Simulation summary

MnFe3O5 in Cmcm (gap: HSE06, wavelength: 279, period: 113, width: 34, height: 169) was studied in Meep, on r²SCAN+U with the gap of HSE06, where its wire-grid extinction ratio at 279 nm equals 22.7 dB and its wire-grid transmittance at 279 nm equals 50 %.